Computed values

Compound & Symmetry & System & Theory & Result \\
\hline
MgZnSe2 & Cm & Se vacancy, site 2a at 0.93 0 0.32 & r2SCAN+rVV10 with HSE06 band edges & (+2/0) transition level above the valence band 1.62 eV; (+2/0) transition level below the conduction band 1.37 eV; (0/-1) acceptor level above the valence band 2.72 eV; (0/-1) acceptor level below the conduction band 0.28 eV; (-1/-2) double acceptor level above the valence band 2.77 eV; (-1/-2) double acceptor level below the conduction band 0.23 eV \\
YRu4B4 & I41/acd & (001) surface, ending in 2 B over 2 Ru & r²SCAN & mean of the two principal surface stresses (tension positive) 3.7 N/m \\